Calculated properties

mercury aluminum sulfide (HgAl2S4) [I-4] | r2SCAN | vibrational free energy F_vib at T = 50 K: 45 meV atom⁻¹ | vibrational free energy F_vib at T = 100 K: 42 meV atom⁻¹ | vibrational free energy F_vib at T = 200 K: 26 meV atom⁻¹ | vibrational free energy F_vib at T = 298 K: 0.0 meV atom⁻¹ | vibrational free energy F_vib at T = 600 K: -117 meV atom⁻¹ | vibrational free energy F_vib at T = 1000 K: -330 meV atom⁻¹